First-principles data

crystal; space group; case; functional; remark; result
amorphous InZnO_x (In/Zn = 1/3); -; "O atom (bonded to 1 In and 3 Zn; 3.08 Å from the defect) at interstitial H (charge +1; as a hydroxyl; nearest metals Zn at 2.3 Å, In at 2.5 Å, In at 2.5 Å, In at 2.7 Å and In at 2.8 Å)"; HSE06 on r2SCAN geometries; "such values missed their lab check; a learned potential made the glass; the sign means little, as η is near 1"; ¹⁷O QCC (C_Q) -1.75 MHz
fluorinated bixbyite In2O3(111), with 3.4 bridging F per nm²; -; recoil ejection of F from the surface, kick 50° from the outward normal at a random open azimuth to the F atom, which has 2 F-In bonds to the surface and is outermost, 1.78 nm² cell at 0 K, one trajectory after a recoil of 9.617 eV; r2SCAN molecular dynamics; -; "mag. moment on the F (atomic spheres, 8.27 fs) 0.00 μB; mag. moment on the F (atomic spheres, 16.97 fs) 0.00 μB; mag. moment on the F (atomic spheres, 28.74 fs) 0.00 μB; mag. moment on the F (atomic spheres, 41.97 fs) 0.36 μB; mag. moment on the F (atomic spheres, 58.73 fs) 0.47 μB"
ordered Hf0.5Zr0.5O2; Cmmm; Gd_Hf defect, in the growth that favours it most, with chemical potentials relative to the elements of -7.92 eV for Gd and -9.21 eV for Hf; r2SCAN with HSE06 band edges; "the host itself is unstable; the chemical potentials are unsure; the guest's 4f shell is frozen; not checked against measurements"; defect formation energy ΔH_D,q (q = +1, E_F = E_V) 2.14 eV
Al(CH3)3I(ads) → Al(CH3)2I(ads) + CH3(ads) on Mo(111); -; -; harmonic transition-state theory on r2SCAN+rVV10//rev-vdW-DF2; "the same calculation in rev-vdW-DF2 missed its lab check on barriers; only an estimate, as no saddle converged; further bonds break past the saddle"; "200 °C forward rate constant, log10(k/s⁻¹) 12.3; 300 °C forward rate constant, log10(k/s⁻¹) 12.3; 400 °C forward rate constant, log10(k/s⁻¹) 12.3; log10 of the backward rate constant in site⁻¹ s⁻¹ at 300 °C and unit coverages -3.2"